Calculated properties

With r2SCAN with HSE06 band edges, we obtain for Ca on Mg's site in MgZn7Se8 [F-43m] (an ordered alloy) an only stable charge of 0.00 e.
With r2SCAN+rVV10 with HSE06 band edges, we obtain for Al on Bi's site in BiSbTe3 [P2/m] (an ordered alloy) (remark: a further charge may be stable; this method missed its lab check) an only stable charge of 0.00 e.